mBEEF gives Li4IrAuIn2 (P-6m2) (remark: doubtful) a DOS near E_F (about ±0.2 eV) of 0.375 states/eV per atom.

GAM gives PtNb2S6 (C2/m, no. 12) a DOS near E_F (about ±0.2 eV) of 0.146 states/eV per atom.

HLE17 gives Sc2RuCu (Fm-3m, no. 225) a DOS near E_F (about ±0.2 eV) of 0.622 states/eV per atom and a Fermi velocity averaged over the Fermi surface of 4.632 10⁵ m/s.

GGA-PBEsol gives AlGeSb (P-3m1) a DOS near E_F (about ±0.2 eV) of 0.073 states/eV per atom.

HSE12s predicts that La3SnN2 (I4/mmm, no. 139) has a DOS near E_F (about ±0.2 eV) of 0.372 states/eV per atom.

GGA-PBEsol predicts that IrCo5 (P-62m, no. 189) has a DOS near E_F (about ±0.2 eV) of 1.218 states/eV per atom, an electron spin polarization in an energy window around E_F of -8.64 %, a largest local spin magnetic moment μ_spin of 1.653 Bohr magnetons, an E_MAE (easy axis > 0) of 1.290 meV atom⁻¹, a MAE density (easy axis if positive) of 18.73 MJ/m³ and an orbital moment m_orb of the most strongly magnetic element of 0.094 Bohr magnetons.

LDA predicts that Hf6ZrTiN2 (P4/mmm, no. 123) has a DOS near E_F (about ±0.2 eV) of 0.866 states/eV per atom.

OFR2 gives Co2MnAl4 (I4mm, no. 107) (remark: not the ground state; doubtful) a DOS near E_F (about ±0.2 eV) of 0.649 states/eV per atom.

LDA predicts that LiGaSTe (P3m1, no. 156) has a DOS near E_F (about ±0.2 eV) of 0.310 states/eV per atom.

OFR2 predicts that NbRh8 (I4/mmm, no. 139) has a DOS near E_F (about ±0.2 eV) of 1.106 states/eV per atom.

GGA-PBEsol predicts that Sc4RhCo2Hg (R-3m, no. 166) (+2.4% biaxial (0001) strain at constant perpendicular cell length) has a DOS near E_F (about ±0.2 eV) of 0.669 states/eV per atom, an electron spin polarization in an energy window around E_F of -6.25 %, a largest local spin magnetic moment μ_spin of 0.593 Bohr magnetons, a strain energy of 15.11 meV atom⁻¹ and a mean in-plane stress (negative in compression) of 5.678 GPa.

GGA-PBEsol gives Hf2SnO (Fdd2, no. 43) (external pressure of 2 GPa) a DOS near E_F (about ±0.2 eV) of 0.275 states/eV per atom.